Calculated properties

Within r²SCAN-D4//ωB97X-D3(BJ), electron-impact ion-pair formation from gas-phase BH(NH2)2 yielding BH(NH2)⁺ and NH2⁻ (remark: not checked against measurements) is found to have a reaction threshold energy from thermochemistry at 0 K of 11.79 eV.
Within r²SCAN+rVV10, the reaction O-Zr(NMe2)3* → O-Zr(NMe2)(NMeCH2)* + HNMe2 (hydrogen transfer between ligands; following O-H* + Zr(NMe2)4 → O-Zr(NMe2)3* + HNMe2; the grafted Zr is bonded to one O and one OH of the surface) on hydroxylated α-cristobalite SiO2(101) with 4.9 single silanols per nm² (1.63 nm² slab cell) is found to have a Bader charge of the reacting Zr atom at the transition state of 2.45 e, a Bader charge of the reacting C atom at the transition state of -0.03 e, a Bader charge of the reacting H atom at the transition state of 0.32 e and a Bader charge of the reacting N atom at the transition state of -1.23 e.
Within HSE06, 2% biaxially tensile-strained free-standing ML 2H-WSe2 containing one Nb_W defect (remark: depends on the cell's size; such values missed their lab check) is found to have a charge-state transition level (0/+) referenced to the VBM of -0.22 eV, a charge-state transition level (0/+) under the CBM of 2.01 eV and a (+1/0) transition level referenced to vacuum of -5.78 eV.
the reaction Ir(cod)(Cp)* → Ir(cyclo[CCHCHCHCH])(cod)* + H* on Ir(111) (cod: 1,5-cyclooctadiene) was studied in RPBE//rev-vdW-DF2 (remark: this method puts whole depositions too far uphill), where its ΔE of reaction with adsorbates at infinite separation equals -1.84 eV.
a single N-for-O substitution in amorphous-phase In2O3 (n-type limit (E_F at the CBM), ½N2 and ½O2 reservoirs, O site with pre-defect bonds to In of 2.12, 2.15, 2.17 and 2.47 Å) was studied in HSE06 (remark: a learned potential made the glass; not checked against measurements, and a related check on crystals missed; one site in one model), where its E^f (q = -1) equals 4.17 eV.
the gas-phase dissociative ionization e⁻ + MoCl(NMe2) → Mo(NMe2)⁺ + Cl + 2 e⁻ was studied in r²SCAN-D4//ωB97X-D3(BJ) (remark: not checked against measurements), where its reaction threshold energy from thermochemistry at 0 K equals 10.67 eV.
A random distribution of C on the Si sublattice of cubic cobalt disilicide (CoSi2) (Fm-3m, No. 225) (mean over directions with stationary atoms, defect-to-lattice-site ratio 12.1:100, or 18% of the silicon positions) was studied in PBEsol + Kubo-Greenwood (remark: not checked against measurements; the true value may be far higher, owing to localization; the lattice partly rebuilt itself on relaxing; not fully relaxed), where its ρ_res equals 328 micro-ohm cm and its ratio of residual resistivity ρ_0 to defect content equals 27 μΩ cm per % of sites.
An H atom (of a hydroxyl; nearest O at 0.989 and 1.62 Å; its O has Zn at 1.99 Å (which has 5 O), Zn at 2.00 Å (5 O), Ga at 2.21 Å (5 O)) at interstitial H (charge -1; as a hydroxyl; nearest metals Zn at 2.4 Å, Zn at 2.4 Å, Zn at 2.6 Å, Ga at 2.7 Å and Ga at 2.8 Å) in amorphous oxide with a metal composition of In:Ga:Zn = 1:3:6 was studied in r²SCAN (remark: such values missed their lab check, which had only other elements; a learned potential made the glass; metals trap two of the electrons, and in HSE06 such forms are almost never as stable as charge +1; includes a lasting rearrangement of the glass), where its C_Q (e²qQ/h) of ²H equals 0.212 MHz and its electric field gradient asymmetry parameter equals 0.06.